DFT results

We ran rev-vdW-DF2//r²SCAN+rVV10 on the etch step (*N)SiF3 + FNO(g) → *N(NO) + SiF4(g) (FNO breaking the last Si-N back bond; once the site has reacted with 2 HF) on amorphous Si$_3$N$_4$ with 4.3 × 10¹⁴ F/cm² and 4.3 × 10¹⁴ NH/cm² (Si site with initial Si-F bond lengths of 1.57, 1.58 and 1.58 Å and Si-N of 1.67 Å, cleavage of the 1.67 Å bond, 1.16 nm² surface cell) (remark: r2SCAN+rVV10 missed its lab check on barriers; a lower path may exist; its edge-sharing tetrahedra may be unusually reactive; one patch of a glass that a learned potential made; one site of one small amorphous model; the surface is metastable, as it has a lower form) and found that its activation barrier (from the adsorbed state) is 0.46 eV, its transition-state energy (relative to the separated reactants) is 0.04 eV, its reverse barrier (from the adsorbed products) is 1.15 eV and its overall barrier (largest rise from any state to a later one, desorption included) is 0.46 eV.